Computed values

## HfRhCu2 (112) surface in I4/mmm, outermost layer HfRhCu2, subsurface HfRhCu2
r2SCAN results
specific surface energy: 1.90 J m-2

## CdGa4As4S in R3m, carbon at the arsenic position, Wyckoff position 3a (0, 0, 0.25)
HSE06 results
transition level ε(0/-1) measured from the VBM: 0.04 eV
transition level ε(0/-1) measured down from the CBM: 1.20 eV

## LaSb5O12 in R-3m, O vacancy, site 18h at 0.13 0.87 0.72
r2SCAN with HSE06 band edges results
remark: further charges may be stable
transition level ε(+2/0) measured from the VBM: 1.87 eV
transition level ε(+2/0) measured down from the CBM: 2.83 eV
transition level ε(0/-1) measured from the VBM: 3.88 eV
transition level ε(0/-1) measured down from the CBM: 0.82 eV
transition level ε(-1/-2) measured from the VBM: 4.46 eV
transition level ε(-1/-2) measured down from the CBM: 0.24 eV

## Sr2ScGaTe5 (010) surface in Cmc21, outermost layer a half layer of Te, subsurface Te, from the bulk band edges
r2SCAN+rVV10 results
electron affinity χ: 4.64 eV

## MgPSeS2 in C2/m, magnesium vacancy, growth conditions giving the lowest defect formation energy
r2SCAN+rVV10 with HSE06 band edges results
remark: further charges may be stable
formation energy (E_F = E_g/2): 0.52 eV

## LiSr2NH2 (001) surface in Pnma, outermost layer H (out of LiH), subsurface Li (out of LiH) and Sr, from the bulk band edges
HSE06 results
ionisation energy: 4.49 eV

## cubic germanium monotelluride (110) surface in Fm-3m, outermost layer a half layer of GeTe, subsurface GeTe, from the bulk band edges
r2SCAN+rVV10 results
electron affinity χ: 4.20 eV
experiment: GeTe (R3m): electron affinity = 4.2 eV (2e+20 carriers per cm³, from Al-Al2O3-GeTe junction, tunnelling)

## Ni2P2O7 in C2/m, (11-1) surface, ending in half a plane of O over half a plane of O and P, from the bulk band edges
r2SCAN+U results
electron affinity χ: 5.55 eV

## Ba3HfF10 in Cmcm, K on Ba's site, site 4c at 0 0.11 0.25
HSE06 results
remark: further charges may be stable
transition level ε(0/-1) measured from the VBM: 1.30 eV
transition level ε(0/-1) measured down from the CBM: 7.65 eV

## K4B10O15(OH)4 in C2/c, Ba on K's site, site 8f at 0.06 0.13 0.43, in the growth that favours it most
r2SCAN with HSE06 band edges results
formation energy at the VBM for charge state +1: -2.83 eV

## bismuth triselenide (Bi2Se3) in C2/m, bismuth on the selenium site, 4i Wyckoff site with reduced coordinates (0.43, 0, 0.14)
HSE06 results
transition level ε(+1/0) measured from the VBM: 0.84 eV
transition level ε(+1/0) measured down from the CBM: 0.00 eV

## K2Co(CO3)2·4H2O (100) surface in P21/c, outermost layer H, subsurface O, from the bulk band edges
HSE06 results
ionisation energy: 5.90 eV

## BiMg2VO6 (110) surface in Cmcm, outermost layer MgO, subsurface 2 O, from the bulk band edges
r2SCAN results
electron affinity χ: 2.82 eV

## CsNaTiO3 in Cmcm, Ba on Cs's site, in the growth that favours it most
r2SCAN with HSE06 band edges results
remark: further charges may be stable
formation energy (E_F = E_g/2): -0.93 eV

## Sr2CaP2 in Ibam, P vacancy, in the growth that favours it most
r2SCAN+rVV10 with HSE06 band edges results
formation energy at the VBM for charge state +3: -0.66 eV
formation energy at the VBM for charge state +2: -0.87 eV
formation energy at the VBM for charge state +1: -0.12 eV
formation energy at the VBM for charge state 0: 1.43 eV
formation energy at the VBM for charge state -1: 3.93 eV

## La2CF2 (01-12) surface in P-3m1, outermost layer LaF, subsurface C, from the bulk band edges
HSE06 results
ionisation energy: 3.22 eV

## wurtzite AlN in P63mc, C on N's site next to Zn on Al's site
HSE06 results
total magnetic moment in charge state -1: 1 Bohr magnetons
total magnetic moment in charge state -2: 0 Bohr magnetons

## Ni2IrZn4 in I4/mmm, interstitial zinc (Zn(i)) diffusion, path: the easiest
r2SCAN on a learned potential's paths results
migration energy ΔE_m: 0.95 eV

## In3GaSb4 (100) surface in P-43m, outermost layer a half layer of In, subsurface 2 Sb
r2SCAN+rVV10 results
specific surface energy: 0.71 J m-2

## chalcopyrite AgGaSe2 in I-42d, Co on Ga's site, in the growth that favours it most
r2SCAN with HSE06 band edges results
formation energy (E_F = E_g/2): 0.30 eV

## Mg3Al2Si3O12 in Ia-3d, self-trapped hole
r2SCAN results
polaron binding energy: 1.09 eV
trap level above the valence band edge: 3.19 eV
strain energy of the distorted lattice: 2.10 eV

## Mg2GeO4 in Fd-3m, N on O's site, in the growth that favours it most
r2SCAN with HSE06 band edges results
formation energy (E_F = E_g/2): 3.15 eV

## YSb3O9 in P21/m, yttrium vacancy (V(Y)) diffusion, ion charge: 3, path: the easiest
r2SCAN on a learned potential's paths results
migration energy ΔE_m: 3.87 eV

## barium trimolybdate (BaMo3O10) in P21/c, (10-1) slab, outermost layer 2 O, subsurface O, Mo, MoO, O, a half layer of O, Ba, O, Mo, 2 O, O, 2 O, O and Mo, pattern: 2 of 2 that end so, from the bulk band edges
r2SCAN results
electron affinity χ: 5.97 eV

## Sr2Co(BO3)2 (11-2) surface in C2/m, outermost layer O, subsurface O and Sr, from the bulk band edges
HSE06 results
ionisation energy: 5.64 eV

## Sc2GeO5 (110) surface in C2/c, outermost layer O, subsurface Ge, from the bulk band edges
r2SCAN results
ionisation energy: 7.98 eV

## Mg2SnS4 in Pnma, Sn on S's site, site 8d at 0.17 0.5 0.24
r2SCAN with HSE06 band edges results
number of unpaired electrons per defect of charge +3: 1
number of unpaired electrons per defect of charge +2: 0.00
number of unpaired electrons per defect of charge +1: 1
number of unpaired electrons per defect of charge 0: 0.00

## BiCuS2 in Pnma, interstitial S
r2SCAN+rVV10 with HSE06 band edges results
transition level ε(0/-2) measured from the VBM: 1.21 eV
transition level ε(0/-2) measured down from the CBM: 0.09 eV

## beta-silicon nitride, vacancy–oxygen complex (V(N)–O(N))
HSE06 results
remark: O_N–v_N(-2) has rearranged away from the named sites; the host may rearrange around O_N(-1)
E_b ((O(N)–V(N))′′ formed from O(N)′ + V(N)′, energy released on pairing): 1.08 eV

## Cr2AlC MAX phase in P63/mmc, dilute Rh solute
r2SCAN results
remark: it replaces Al; with a chemical potential of -0.51 eV for the replaced atom
solution energy E_sol (elemental solute reference): -0.20 eV

## bcc magnesium metal (211) surface, outermost layer a half layer of Mg, subsurface Mg
r2SCAN results
Δz of surface Mg (positive away from the slab center): -0.06 Å

## zircon-type hafnium orthosilicate, interstitial hydrogen (H(i)) diffusion, singly negative
CCSD(T) embedded in RPA+ results
remark: this method missed its lab check
migration energy E_m for 3D transport: 0.40 eV